Relaxed structures from a DFT study of these cases:
- a 2-atom Nb cluster on monolayer WS2
- a single Nb adatom on monolayer WS2
- a 3-atom Nb cluster on monolayer WS2
- a 4-atom Nb cluster on monolayer WS2
- a 5-atom Nb cluster on monolayer WS2
- a 6-atom Nb cluster on monolayer WS2

They can include metastable forms and reference structures, such as a clean host or a free molecule. Learned potentials proposed many of the starting structures, and made any amorphous part.

A slab (NbS32W16, net moment 5 μB), relaxed in r2SCAN+rVV10:
49
Lattice="12.6804 0 0 6.3402 10.9816 0 0 0 21.6" pbc="T T F"
S 1.608 0.902 2.042
S 4.733 0.902 2.042
S 7.92 0.913 1.986
S 11.101 0.913 1.986
S 3.17 3.662 1.992
S 6.336 3.657 1.986
S 9.51 3.661 1.986
S 12.685 3.657 1.986
S 4.753 6.407 1.986
S 7.926 6.412 1.986
S 11.095 6.412 1.986
S 14.268 6.407 1.986
S 15.851 9.149 1.986
S 6.339 9.151 1.991
S 9.51 9.177 2.042
S 12.681 9.151 1.992
W 9.51 0 3.545
W 7.924 2.745 3.549
W 11.096 2.745 3.549
W 6.34 5.49 3.545
W 9.51 5.492 3.549
W 12.68 5.49 3.546
W 3.17 0 3.623
W 4.754 2.763 3.561
W 14.266 2.763 3.561
W 15.85 5.493 3.553
W 7.909 8.227 3.561
W 11.111 8.228 3.562
W 14.268 8.235 3.552
W 17.433 8.235 3.552
W 12.695 10.972 3.561
W 19.005 10.972 3.561
S 7.942 0.918 5.115
S 11.079 0.918 5.115
S 3.17 3.673 5.126
S 6.351 3.674 5.115
S 9.51 3.661 5.108
S 12.67 3.674 5.115
S 4.756 6.406 5.112
S 7.92 6.39 5.115
S 11.101 6.39 5.115
S 14.265 6.406 5.112
S 6.33 9.145 5.126
S 12.691 9.145 5.126
S 15.851 9.152 5.112
S 1.492 0.969 5.199
S 4.85 0.97 5.199
S 9.511 9.043 5.199
Nb 3.171 0.001 6.614

A slab (NbS32W16, net moment 5 μB), relaxed in PBEsol:
49
Lattice="12.5852 0 0 6.2926 10.8991 0 0 0 21.4378" pbc="T T F"
S 1.599 0.893 2.01
S 4.694 0.893 2.01
S 7.859 0.905 1.953
S 11.018 0.905 1.953
S 3.146 3.634 1.959
S 6.287 3.629 1.953
S 9.439 3.633 1.953
S 12.591 3.629 1.953
S 4.716 6.36 1.955
S 7.866 6.365 1.953
S 11.012 6.365 1.953
S 14.161 6.36 1.955
S 6.292 9.082 1.959
S 9.439 9.112 2.01
S 12.586 9.082 1.959
S 15.731 9.079 1.955
W 9.439 0 3.518
W 4.718 2.742 3.535
W 7.864 2.724 3.521
W 11.014 2.724 3.52
W 14.16 2.741 3.535
W 6.293 5.449 3.518
W 12.585 5.449 3.518
W 3.147 5.451 3.526
W 9.439 5.451 3.52
W 4.718 8.174 3.527
W 7.851 8.167 3.535
W 11.027 8.167 3.535
W 14.16 8.174 3.526
W 12.599 10.89 3.535
W 18.864 10.89 3.535
W 3.147 0 3.599
S 7.883 0.912 5.093
S 10.995 0.912 5.093
S 3.146 3.642 5.106
S 6.305 3.646 5.093
S 9.439 3.633 5.084
S 12.573 3.646 5.093
S 7.861 6.341 5.093
S 11.017 6.341 5.093
S 4.721 6.357 5.09
S 14.157 6.357 5.09
S 6.285 9.078 5.106
S 12.593 9.078 5.106
S 15.731 9.084 5.09
S 1.473 0.966 5.178
S 4.82 0.966 5.178
S 9.439 8.967 5.178
Nb 3.147 0 6.551

A slab (NbS32W16, net moment 5 μB), relaxed in rev-vdW-DF2:
49
Lattice="12.6932 0 0 6.3466 10.9926 0 0 0 21.6218" pbc="T T F"
S 1.61 0.903 2.031
S 4.737 0.902 2.031
S 7.928 0.913 1.975
S 11.112 0.913 1.975
S 3.173 3.665 1.98
S 6.341 3.661 1.975
S 9.52 3.664 1.976
S 12.698 3.661 1.975
S 4.758 6.414 1.976
S 7.934 6.419 1.975
S 11.106 6.418 1.975
S 14.282 6.414 1.976
S 6.346 9.16 1.98
S 9.52 9.187 2.031
S 12.694 9.16 1.98
S 15.867 9.158 1.976
W 9.52 0 3.549
W 6.347 5.496 3.549
W 12.693 5.496 3.549
W 3.173 0 3.627
W 7.932 2.747 3.552
W 11.108 2.747 3.552
W 4.759 2.766 3.565
W 14.281 2.766 3.565
W 3.173 5.498 3.556
W 9.52 5.498 3.552
W 4.759 8.244 3.556
W 7.917 8.237 3.565
W 11.123 8.237 3.565
W 14.281 8.244 3.556
W 12.708 10.982 3.565
W 19.025 10.982 3.565
S 7.951 0.919 5.132
S 11.089 0.919 5.132
S 3.173 3.675 5.144
S 6.358 3.678 5.132
S 9.52 3.664 5.124
S 12.682 3.678 5.132
S 4.76 6.412 5.129
S 7.927 6.396 5.132
S 11.112 6.396 5.132
S 14.279 6.412 5.129
S 6.337 9.155 5.144
S 12.703 9.155 5.144
S 15.866 9.161 5.129
S 1.488 0.973 5.218
S 4.859 0.973 5.218
S 9.52 9.047 5.218
Nb 3.174 0 6.615

A slab (Nb2S32W16, net moment 2 μB), relaxed in r2SCAN+rVV10:
50
Lattice="12.6804 0 0 6.3402 10.9816 0 0 0 21.6" pbc="T T F"
S 1.583 0.922 1.988
S 4.76 0.916 1.992
S 7.93 0.912 2.003
S 11.096 0.915 2
S 3.167 3.663 1.995
S 6.342 3.657 1.993
S 9.512 3.661 2
S 12.678 3.664 2.001
S 4.747 6.404 1.985
S 7.924 6.409 2.012
S 11.094 6.408 2.003
S 14.261 6.407 2
S 6.349 9.147 2.004
S 12.682 9.15 2.001
S 9.509 9.152 2.013
S 15.851 9.151 2
W 0.008 0.004 3.556
W 3.167 0.018 3.555
W 4.753 2.745 3.554
W 7.927 2.745 3.561
W 11.095 2.745 3.562
W 14.263 2.746 3.559
W 6.32 5.488 3.555
W 9.511 5.482 3.565
W 12.678 5.492 3.564
W 15.848 5.492 3.558
W 4.757 8.221 3.554
W 7.923 8.237 3.567
W 11.102 8.238 3.567
W 14.265 8.235 3.562
W 12.68 10.98 3.561
W 15.857 10.978 3.564
S 1.584 0.917 5.125
S 4.757 0.924 5.119
S 7.928 0.914 5.121
S 11.101 0.917 5.126
S 3.17 3.661 5.119
S 6.334 3.656 5.117
S 9.512 3.652 5.13
S 12.681 3.661 5.123
S 4.753 6.407 5.127
S 7.902 6.369 5.137
S 11.092 6.407 5.128
S 14.267 6.405 5.124
S 15.855 9.145 5.124
S 9.532 9.189 5.137
S 12.689 9.154 5.128
S 6.333 9.155 5.152
Nb 7.891 8.246 6.942
Nb 6.844 8.657 8.647

A slab (Nb2S32W16), relaxed in r2SCAN+rVV10:
50
Lattice="12.6804 0 0 6.3402 10.9816 0 0 0 21.6" pbc="T T F"
S 11.142 0.942 1.917
S 1.636 0.919 1.975
S 4.777 0.897 2.018
S 7.922 0.925 1.955
S 3.19 3.672 1.982
S 6.337 3.662 1.97
S 9.519 3.67 1.951
S 12.71 3.702 1.975
S 4.755 6.402 1.97
S 7.927 6.407 1.958
S 11.113 6.449 2.03
S 14.26 6.434 2.018
S 9.556 9.145 2.03
S 15.857 9.144 1.955
S 6.352 9.154 1.951
S 12.669 9.145 2.147
W 0.023 0.013 3.507
W 9.545 0.02 3.457
W 1.603 2.756 3.536
W 7.932 2.761 3.526
W 11.118 2.759 3.507
W 6.347 5.495 3.534
W 9.5 5.482 3.529
W 4.773 8.234 3.526
W 7.913 8.231 3.529
W 3.184 -0.001 3.575
W 6.39 0.039 3.579
W 4.767 2.754 3.552
W 3.184 5.497 3.552
W 12.686 5.503 3.575
W 14.324 8.26 3.579
W 11.061 8.216 3.694
S 11.12 0.93 5.046
S 1.581 0.931 5.1
S 4.786 0.925 5.142
S 8.041 0.924 5.079
S 12.692 3.649 5.1
S 3.178 3.665 5.112
S 6.356 3.67 5.102
S 9.525 3.652 5.078
S 11.047 6.297 5.142
S 4.771 6.415 5.102
S 7.92 6.403 5.096
S 14.29 6.427 5.142
S 6.34 9.169 5.078
S 9.392 9.164 5.142
S 15.916 9.247 5.079
S 12.065 8.796 5.894
Nb 14.21 8.64 6.637
Nb 13.002 10.732 6.637

A slab (Nb2S32W16, net moment 2 μB), relaxed in r2SCAN+rVV10:
50
Lattice="12.6804 0 0 6.3402 10.9816 0 0 0 21.6" pbc="T T F"
S 1.586 0.913 1.998
S 4.756 0.914 1.998
S 7.934 0.91 2.005
S 11.094 0.915 2.014
S 3.175 3.658 2.001
S 6.341 3.66 1.999
S 9.508 3.666 1.989
S 12.685 3.663 1.99
S 4.757 6.405 1.998
S 7.923 6.409 1.999
S 11.091 6.407 1.994
S 14.267 6.404 1.992
S 12.671 9.149 1.984
S 6.338 9.152 2.002
S 9.505 9.151 1.998
S 15.848 9.155 2.011
W 0.009 0.002 3.568
W 3.171 -0.001 3.561
W 9.509 0.001 3.569
W 1.586 2.745 3.559
W 4.763 2.742 3.563
W 7.932 2.749 3.559
W 11.095 2.764 3.556
W 3.173 5.492 3.56
W 6.341 5.49 3.562
W 9.508 5.491 3.559
W 12.68 5.492 3.554
W 4.755 8.228 3.564
W 7.923 8.237 3.564
W 11.093 8.237 3.558
W 14.244 8.236 3.555
W 12.682 10.965 3.555
S 1.595 0.919 5.128
S 4.758 0.908 5.124
S 11.12 0.953 5.138
S 3.173 3.66 5.12
S 6.345 3.661 5.128
S 9.509 3.662 5.127
S 12.684 3.671 5.12
S 4.756 6.399 5.129
S 7.926 6.405 5.125
S 11.095 6.406 5.12
S 14.259 6.403 5.119
S 15.827 9.114 5.14
S 6.336 9.151 5.129
S 9.51 9.151 5.124
S 12.676 9.152 5.13
S 7.916 0.916 5.155
Nb 15.82 10.973 6.944
Nb 8.405 0.192 8.672

A slab (Nb2S32W16), relaxed in r2SCAN+rVV10:
50
Lattice="12.6804 0 0 6.3402 10.9816 0 0 0 21.6" pbc="T T F"
S 7.926 6.353 1.917
S 4.728 0.905 2.018
S 7.925 0.892 1.982
S 11.122 0.906 2.017
S 3.142 3.624 2.03
S 6.319 3.615 1.975
S 9.531 3.615 1.975
S 12.708 3.624 2.031
S 4.751 6.394 1.952
S 11.099 6.394 1.952
S 14.265 6.403 1.958
S 6.33 9.149 1.956
S 9.52 9.149 1.956
S 12.683 9.154 1.97
S 15.848 9.154 1.97
S 1.585 0.928 2.146
W 7.925 2.724 3.536
W 6.34 5.465 3.507
W 9.511 5.465 3.507
W 12.678 5.504 3.529
W 15.853 5.504 3.529
W 7.925 8.196 3.458
W 11.106 8.221 3.526
W 14.265 8.228 3.533
W 17.425 8.222 3.526
W 4.747 2.734 3.575
W 11.103 2.734 3.575
W 6.332 10.919 3.579
W 9.518 10.918 3.579
W 12.682 10.967 3.552
W 15.849 10.967 3.552
W 14.265 2.785 3.693
S 7.925 6.377 5.046
S 4.748 0.884 5.142
S 7.925 0.906 5.112
S 11.102 0.884 5.142
S 6.356 3.657 5.1
S 9.495 3.657 5.1
S 3.241 3.756 5.141
S 12.61 3.756 5.142
S 4.77 6.397 5.078
S 11.08 6.397 5.078
S 14.266 6.413 5.096
S 6.391 9.047 5.081
S 9.46 9.047 5.081
S 12.681 9.133 5.102
S 15.85 9.133 5.102
S 1.586 1.624 5.888
Nb 6.714 10.832 6.633
Nb 9.136 10.831 6.635

A slab (Nb2S32W16), relaxed in PBEsol:
50
Lattice="12.5852 0 0 6.2926 10.8991 0 0 0 21.4378" pbc="T T F"
S 1.624 0.914 1.946
S 7.855 0.914 1.933
S 11.058 0.935 1.886
S 6.288 3.629 1.947
S 9.441 3.636 1.924
S 12.616 3.675 1.946
S 4.714 6.356 1.947
S 7.863 6.356 1.925
S 6.296 9.083 1.924
S 15.731 9.07 1.933
S 4.748 0.887 1.994
S 3.169 3.646 1.958
S 11.029 6.393 1.986
S 14.155 6.393 1.994
S 9.478 9.08 1.986
S 12.575 9.077 2.09
W 9.474 0.02 3.435
W 0.022 0.012 3.482
W 1.592 2.736 3.512
W 4.731 2.73 3.535
W 7.87 2.736 3.509
W 11.033 2.738 3.482
W 9.427 5.442 3.498
W 3.157 5.457 3.535
W 6.299 5.453 3.51
W 12.59 5.465 3.547
W 4.732 8.172 3.509
W 7.854 8.168 3.498
W 9.455 10.896 3.547
W 6.343 0.023 3.559
W 10.978 8.155 3.636
W 14.203 8.206 3.559
S 11.039 0.924 5.027
S 1.569 0.922 5.078
S 4.75 0.912 5.128
S 7.99 0.91 5.071
S 3.151 3.636 5.097
S 6.308 3.644 5.088
S 9.457 3.629 5.058
S 12.595 3.623 5.078
S 10.966 6.26 5.114
S 4.737 6.366 5.088
S 7.862 6.356 5.073
S 14.177 6.383 5.128
S 6.298 9.1 5.058
S 9.331 9.091 5.114
S 15.796 9.189 5.071
S 12.008 8.75 5.766
Nb 14.101 8.548 6.592
Nb 12.88 10.663 6.591

A slab (Nb2S32W16), relaxed in rev-vdW-DF2:
50
Lattice="12.6932 0 0 6.3466 10.9926 0 0 0 21.6218" pbc="T T F"
S 11.152 0.942 1.907
S 9.527 3.672 1.942
S 7.935 6.413 1.947
S 6.357 9.163 1.942
S 1.637 0.92 1.965
S 4.785 0.897 2.011
S 7.925 0.922 1.95
S 3.194 3.676 1.974
S 6.343 3.665 1.962
S 12.722 3.706 1.965
S 4.759 6.409 1.962
S 14.276 6.444 2.011
S 11.125 6.457 2.019
S 9.568 9.154 2.019
S 15.868 9.15 1.95
S 12.682 9.154 2.125
W 0.022 0.012 3.51
W 9.554 0.02 3.462
W 1.605 2.758 3.539
W 7.939 2.764 3.531
W 11.128 2.761 3.51
W 6.354 5.501 3.538
W 9.509 5.489 3.531
W 4.776 8.241 3.531
W 7.921 8.239 3.531
W 3.189 0 3.577
W 6.393 0.029 3.588
W 4.772 2.756 3.558
W 3.186 5.503 3.558
W 12.701 5.51 3.577
W 14.329 8.27 3.588
W 11.08 8.229 3.691
S 1.582 0.931 5.116
S 8.054 0.926 5.098
S 11.132 0.931 5.064
S 3.18 3.668 5.13
S 6.363 3.674 5.12
S 9.536 3.657 5.094
S 12.704 3.653 5.116
S 4.776 6.421 5.12
S 7.929 6.41 5.112
S 6.348 9.178 5.094
S 15.936 9.26 5.098
S 4.789 0.925 5.162
S 11.06 6.305 5.155
S 14.302 6.432 5.162
S 9.404 9.174 5.155
S 12.081 8.807 5.9
Nb 14.228 8.643 6.661
Nb 13.013 10.748 6.661

A slab (Nb2S32W16, net moment 2 μB), relaxed in PBEsol:
50
Lattice="12.5852 0 0 6.2926 10.8991 0 0 0 21.4378" pbc="T T F"
S 1.574 0.905 1.966
S 4.721 0.906 1.967
S 7.876 0.901 1.978
S 11.008 0.906 1.986
S 3.152 3.631 1.968
S 6.294 3.632 1.966
S 9.436 3.638 1.957
S 12.59 3.635 1.957
S 4.722 6.358 1.965
S 7.864 6.361 1.967
S 11.008 6.36 1.962
S 14.16 6.356 1.96
S 6.291 9.084 1.97
S 9.434 9.082 1.967
S 12.577 9.081 1.954
S 15.729 9.088 1.983
W 0.009 0.003 3.541
W 3.146 -0.001 3.534
W 1.573 2.724 3.53
W 4.727 2.721 3.534
W 7.873 2.729 3.531
W 11.013 2.744 3.528
W 6.294 5.449 3.533
W 12.584 5.45 3.524
W 3.149 5.451 3.531
W 9.437 5.45 3.532
W 4.72 8.165 3.537
W 7.864 8.175 3.537
W 11.011 8.176 3.532
W 14.137 8.174 3.53
W 12.588 10.883 3.531
W 9.436 0.001 3.55
S 1.583 0.913 5.106
S 4.721 0.902 5.102
S 7.849 0.916 5.138
S 11.04 0.949 5.12
S 3.149 3.632 5.096
S 6.297 3.635 5.103
S 9.439 3.634 5.104
S 12.59 3.644 5.097
S 4.721 6.349 5.104
S 7.866 6.357 5.101
S 11.013 6.357 5.096
S 14.151 6.352 5.095
S 15.709 9.038 5.121
S 6.288 9.083 5.106
S 9.439 9.082 5.102
S 12.583 9.084 5.11
Nb 15.707 10.876 6.875
Nb 8.286 0.128 8.57

A slab (Nb2S32W16, net moment 2 μB), relaxed in rev-vdW-DF2:
50
Lattice="12.6932 0 0 6.3466 10.9926 0 0 0 21.6218" pbc="T T F"
S 1.587 0.914 1.989
S 4.76 0.915 1.989
S 7.938 0.912 1.991
S 11.107 0.915 2.002
S 3.177 3.663 1.993
S 6.346 3.666 1.987
S 9.52 3.669 1.98
S 12.697 3.666 1.984
S 4.762 6.412 1.989
S 7.932 6.415 1.989
S 11.104 6.414 1.987
S 14.281 6.412 1.986
S 6.346 9.162 1.992
S 9.517 9.16 1.99
S 12.685 9.157 1.974
S 15.864 9.163 2
W 0.01 0.002 3.57
W 3.173 -0.001 3.565
W 9.517 0.001 3.568
W 1.586 2.747 3.565
W 4.768 2.745 3.566
W 7.939 2.753 3.558
W 11.108 2.763 3.561
W 3.176 5.499 3.565
W 6.347 5.497 3.565
W 9.518 5.497 3.563
W 12.692 5.497 3.56
W 4.761 8.237 3.566
W 7.932 8.244 3.567
W 11.106 8.245 3.563
W 14.259 8.249 3.561
W 12.696 10.975 3.558
S 1.596 0.919 5.147
S 4.763 0.909 5.141
S 3.176 3.663 5.137
S 6.351 3.666 5.143
S 9.518 3.664 5.142
S 12.696 3.672 5.14
S 4.762 6.406 5.145
S 7.934 6.411 5.141
S 11.106 6.412 5.138
S 14.274 6.411 5.137
S 6.344 9.159 5.144
S 9.52 9.16 5.142
S 7.92 0.921 5.163
S 11.127 0.944 5.155
S 15.848 9.131 5.156
S 12.691 9.162 5.15
Nb 15.796 10.973 6.985
Nb 14.577 10.97 8.626

A slab (Nb3S32W16, net moment 1 μB), relaxed in r2SCAN+rVV10:
51
Lattice="12.6804 0 0 6.3402 10.9816 0 0 0 21.6" pbc="T T F"
S 1.585 0.905 1.982
S 4.755 0.914 2.003
S 7.921 0.919 2.001
S 11.088 0.917 1.99
S 3.163 3.669 2.006
S 6.338 3.66 1.99
S 9.505 3.658 1.993
S 12.669 3.665 1.989
S 4.744 6.404 2.009
S 7.939 6.414 1.984
S 11.109 6.405 2.004
S 14.286 6.396 2.034
S 6.342 9.149 1.988
S 9.517 9.152 2.003
S 12.686 9.152 2.006
S 15.842 9.159 1.99
W 14.242 2.73 3.535
W 6.352 5.497 3.54
W 17.425 8.251 3.546
W 19.017 10.98 3.546
W 3.165 0.003 3.56
W 6.341 0.003 3.567
W 9.509 0.003 3.558
W 7.923 2.749 3.56
W 11.091 2.745 3.556
W 4.753 2.751 3.564
W 3.188 5.479 3.589
W 9.513 5.49 3.555
W 12.679 5.478 3.572
W 7.923 8.235 3.555
W 11.1 8.235 3.567
W 14.275 8.249 3.566
S 1.571 0.907 5.116
S 4.756 0.913 5.134
S 7.928 0.919 5.125
S 11.096 0.914 5.115
S 3.156 3.588 5.149
S 12.679 3.646 5.125
S 6.321 3.687 5.123
S 9.511 3.662 5.122
S 7.933 6.403 5.12
S 11.091 6.403 5.126
S 6.337 9.157 5.114
S 9.508 9.152 5.119
S 12.682 9.156 5.129
S 15.857 9.16 5.129
S 4.813 6.433 5.176
S 14.249 6.421 5.167
Nb 3.376 5.322 6.831
Nb 5.734 4.954 7.366
Nb 4.363 3.56 8.445

A slab (Nb3S32W16, net moment 1 μB), relaxed in r2SCAN+rVV10:
51
Lattice="12.6804 0 0 6.3402 10.9816 0 0 0 21.6" pbc="T T F"
S 1.581 0.92 1.998
S 4.752 0.923 2.001
S 7.929 0.919 1.998
S 11.101 0.918 1.995
S 6.346 3.642 2.024
S 3.161 3.653 2.018
S 9.52 3.658 2.017
S 12.68 3.655 2.003
S 4.729 6.411 1.973
S 7.954 6.415 1.973
S 11.091 6.39 2.009
S 14.268 6.387 2.009
S 12.677 9.13 1.975
S 6.341 9.158 1.985
S 9.511 9.16 1.99
S 15.847 9.156 1.984
W 6.342 5.535 3.519
W 7.927 8.24 3.546
W 14.263 8.234 3.549
W 17.432 8.241 3.542
W 12.681 10.952 3.533
W 3.161 0.005 3.556
W 9.519 -0.001 3.553
W 12.68 0.002 3.557
W 4.726 2.747 3.566
W 7.959 2.735 3.569
W 11.107 2.743 3.57
W 14.251 2.747 3.569
W 3.177 5.481 3.579
W 9.5 5.487 3.58
W 12.677 5.479 3.572
W 11.093 8.234 3.553
S 1.582 0.91 5.127
S 4.785 0.871 5.133
S 7.9 0.857 5.131
S 11.097 0.905 5.128
S 6.351 3.741 5.113
S 12.68 3.66 5.145
S 4.771 6.422 5.118
S 7.907 6.419 5.125
S 11.095 6.415 5.126
S 14.265 6.416 5.122
S 12.681 9.135 5.112
S 15.853 9.146 5.112
S 6.338 9.152 5.109
S 9.507 9.152 5.113
S 3.124 3.69 5.22
S 9.556 3.686 5.198
Nb 4.974 2.924 6.796
Nb 7.724 2.904 6.829
Nb 6.391 4.795 7.409

A slab (Nb3S32W16, net moment 1 μB), relaxed in r2SCAN+rVV10:
51
Lattice="12.6804 0 0 6.3402 10.9816 0 0 0 21.6" pbc="T T F"
S 12.681 3.661 1.942
S 1.598 0.909 1.96
S 4.757 0.916 2.002
S 7.924 0.914 2.001
S 11.078 0.915 1.956
S 3.182 3.649 1.959
S 9.502 3.645 1.956
S 6.342 3.713 2.047
S 4.767 6.413 2.016
S 7.91 6.409 2.018
S 11.097 6.42 1.96
S 14.261 6.422 1.959
S 6.335 9.137 2.018
S 9.472 9.129 2.036
S 15.897 9.126 2.047
S 12.683 9.152 2.002
W 12.67 0.049 3.523
W 11.101 2.748 3.518
W 14.261 2.748 3.517
W 9.547 5.457 3.523
W 12.681 5.485 3.517
W 15.81 5.467 3.524
W 3.157 0.013 3.558
W 6.34 0 3.569
W 9.527 0.022 3.558
W 7.953 2.749 3.558
W 4.733 2.752 3.56
W 6.337 5.573 3.604
W 4.825 8.193 3.604
W 7.865 8.201 3.589
W 11.1 8.218 3.558
W 14.26 8.214 3.56
S 1.573 0.948 5.101
S 4.747 0.919 5.124
S 7.933 0.919 5.124
S 11.103 0.953 5.108
S 3.134 3.649 5.106
S 9.547 3.648 5.108
S 6.341 3.652 5.147
S 12.681 3.661 5.077
S 11.118 6.379 5.101
S 14.237 6.38 5.106
S 12.68 9.143 5.124
S 9.513 9.153 5.138
S 15.844 9.156 5.147
S 4.597 6.315 5.25
S 8.085 6.324 5.256
S 6.349 9.331 5.256
Nb 6.328 5.844 6.781
Nb 5.054 8.049 6.78
Nb 7.606 8.052 6.806

A slab (Nb3S32W16, net moment 1 μB), relaxed in r2SCAN+rVV10:
51
Lattice="12.6804 0 0 6.3402 10.9816 0 0 0 21.6" pbc="T T F"
S 1.591 0.918 1.998
S 4.749 0.918 1.998
S 7.907 0.912 1.969
S 11.113 0.911 1.969
S 6.332 3.644 1.969
S 12.689 3.644 1.968
S 3.17 3.7 2.03
S 9.51 3.657 1.958
S 4.758 6.407 2.014
S 7.934 6.419 1.971
S 11.086 6.419 1.971
S 14.262 6.407 2.014
S 6.319 9.137 2.024
S 12.702 9.137 2.024
S 15.851 9.147 2.004
S 9.511 9.155 2.002
W 9.51 0.04 3.534
W 7.928 2.744 3.531
W 11.092 2.744 3.53
W 6.386 5.461 3.537
W 9.51 5.484 3.531
W 12.634 5.461 3.537
W 3.17 0.003 3.569
W 6.341 0.014 3.558
W 12.681 0.014 3.558
W 4.771 2.749 3.561
W 14.249 2.749 3.561
W 15.85 5.553 3.568
W 7.933 8.222 3.562
W 11.088 8.222 3.562
W 14.309 8.219 3.559
W 17.393 8.219 3.559
S 1.584 0.92 5.13
S 4.757 0.92 5.13
S 7.927 0.936 5.108
S 11.093 0.936 5.107
S 6.367 3.646 5.113
S 12.654 3.646 5.112
S 9.51 3.655 5.094
S 7.95 6.388 5.111
S 11.071 6.388 5.111
S 9.51 9.149 5.129
S 3.17 3.665 5.152
S 4.909 6.328 5.231
S 14.112 6.328 5.231
S 6.344 9.155 5.156
S 12.677 9.155 5.156
S 15.851 9.307 5.222
Nb 15.851 5.791 6.695
Nb 14.504 8.111 6.697
Nb 17.197 8.111 6.698

A slab (Nb3S32W16, net moment 1 μB), relaxed in r2SCAN+rVV10:
51
Lattice="12.6804 0 0 6.3402 10.9816 0 0 0 21.6" pbc="T T F"
S 1.598 0.926 1.958
S 4.757 0.913 1.984
S 7.951 0.901 2.039
S 11.063 0.923 2.035
S 3.173 3.661 1.993
S 6.353 3.652 2.002
S 9.5 3.666 2.003
S 12.684 3.666 1.982
S 4.752 6.395 1.988
S 7.923 6.407 1.998
S 11.086 6.402 1.994
S 14.264 6.406 1.989
S 6.33 9.137 1.984
S 9.5 9.144 1.988
S 12.67 9.146 1.983
S 15.838 9.166 2.022
W 0.024 0.013 3.521
W 3.164 0 3.542
W 1.584 2.74 3.547
W 12.66 10.963 3.548
W 4.757 2.74 3.555
W 7.936 2.754 3.579
W 11.102 2.782 3.564
W 6.338 5.489 3.558
W 9.506 5.492 3.567
W 12.681 5.493 3.551
W 15.847 5.491 3.556
W 7.921 8.236 3.557
W 11.089 8.233 3.554
W 14.247 8.231 3.553
W 17.421 8.223 3.552
W 15.865 10.955 3.613
S 1.585 0.912 5.112
S 4.741 0.909 5.113
S 7.866 0.918 5.146
S 3.167 3.655 5.112
S 6.332 3.664 5.127
S 9.517 3.669 5.144
S 12.695 3.675 5.126
S 4.755 6.397 5.122
S 7.918 6.411 5.126
S 11.095 6.409 5.12
S 14.259 6.403 5.119
S 12.669 9.144 5.123
S 6.316 9.185 5.116
S 9.506 9.154 5.115
S 11.266 0.995 5.217
S 15.86 9.071 5.197
Nb 15.983 10.926 6.76
Nb 17.974 9.602 7.416
Nb 11.824 0.925 7.571

A slab (Nb3S32W16, net moment 1 μB), relaxed in r2SCAN+rVV10:
51
Lattice="12.6804 0 0 6.3402 10.9816 0 0 0 21.6" pbc="T T F"
S 1.586 0.915 2.004
S 4.754 0.912 1.998
S 7.921 0.923 1.982
S 11.102 0.917 1.991
S 3.167 3.661 1.997
S 6.34 3.659 1.992
S 9.511 3.662 1.995
S 12.682 3.662 2
S 4.76 6.399 1.981
S 7.927 6.406 1.994
S 11.096 6.406 1.998
S 14.262 6.419 2.027
S 12.691 9.143 2.027
S 15.835 9.142 2.006
S 6.344 9.156 1.991
S 9.512 9.152 2
W 9.499 0.007 3.54
W 4.755 8.223 3.542
W 6.352 0.015 3.558
W 4.755 2.745 3.555
W 7.925 2.746 3.555
W 11.093 2.745 3.557
W 14.264 2.747 3.563
W 3.189 5.493 3.557
W 6.34 5.49 3.554
W 9.51 5.49 3.56
W 12.664 5.486 3.567
W 7.924 8.234 3.556
W 11.083 8.225 3.566
W 14.271 8.24 3.592
W 9.511 10.979 3.564
W 19.016 10.979 3.56
S 1.583 0.914 5.122
S 4.758 0.925 5.121
S 7.934 0.916 5.123
S 11.085 0.912 5.117
S 3.179 3.658 5.12
S 6.341 3.661 5.117
S 9.508 3.66 5.119
S 12.674 3.651 5.126
S 4.761 6.412 5.123
S 7.923 6.404 5.118
S 11.089 6.403 5.133
S 6.333 9.144 5.117
S 9.499 9.149 5.126
S 14.274 6.36 5.153
S 12.642 9.182 5.156
S 15.907 9.185 5.172
Nb 14.287 8.252 6.909
Nb 16.199 9.385 7.684
Nb 14.808 8.613 9.33

A slab (Nb3S32W16, net moment 1 μB), relaxed in r2SCAN+rVV10:
51
Lattice="12.6804 0 0 6.3402 10.9816 0 0 0 21.6" pbc="T T F"
S 1.586 0.914 2.003
S 4.755 0.911 1.997
S 7.918 0.922 1.979
S 11.102 0.918 1.99
S 3.167 3.662 1.996
S 6.34 3.659 1.99
S 9.512 3.662 1.994
S 12.681 3.662 1.999
S 4.758 6.397 1.978
S 7.928 6.406 1.993
S 11.095 6.405 1.998
S 14.263 6.421 2.029
S 12.692 9.143 2.029
S 15.833 9.14 2.005
S 6.345 9.155 1.99
S 9.512 9.152 1.998
W 9.497 0.01 3.538
W 4.758 8.219 3.539
W 6.354 0.016 3.56
W 4.756 2.746 3.553
W 7.925 2.744 3.554
W 11.095 2.746 3.556
W 14.264 2.749 3.562
W 3.191 5.494 3.558
W 6.34 5.491 3.553
W 9.51 5.491 3.56
W 12.664 5.486 3.567
W 7.926 8.235 3.556
W 11.083 8.226 3.566
W 14.272 8.242 3.597
W 9.513 10.978 3.564
W 19.016 10.979 3.561
S 1.583 0.914 5.121
S 4.757 0.925 5.122
S 7.936 0.917 5.125
S 11.084 0.911 5.118
S 3.179 3.658 5.12
S 6.341 3.661 5.116
S 9.508 3.659 5.119
S 12.674 3.652 5.127
S 4.763 6.412 5.124
S 7.923 6.404 5.118
S 11.088 6.403 5.134
S 6.332 9.143 5.118
S 9.499 9.148 5.128
S 14.272 6.358 5.155
S 12.637 9.184 5.164
S 15.91 9.186 5.171
Nb 14.296 8.26 6.895
Nb 16.2 9.426 7.665
Nb 14.787 8.684 9.313
